1. YScIn2N4 (Pmmm), +3% uniaxial strain along [001]: GGA-PBE E_strain 9.905 meV atom⁻¹, uniaxial normal stress (compression negative) 7.764 GPa
2. Ag2TaNbO6 (R3): PW91 computed direct gap Eg,dir 1.942 eV